Simulation summary

Q: What does r2SCAN+rVV10, averaged at 300 K give for Ga2BeO4 [R-3, no. 148]?
A: The average hole effective mass is 4.18 m_e.